Calculations on Ca2O4Sn (Imma) with r²SCAN yield a hole mass (along b) of 1.1 m_e, a hole mass (along c) of 2.0 m_e and a hole mass (along a) of 3.3 m_e.
Calculations on Al2GeMgN4 (I-42m) with r²SCAN yield a hole mass (in the ab plane) of 2.0 m_e and a hole mass (along c) of 2.0 m_e.